Si2O3ClF in #7 | r2SCAN+rVV10 | theoretical Eg (freestanding monolayer): 6.74 eV
LaCo3B2 in #191 | DFT (r2SCAN) | B0: 191 GPa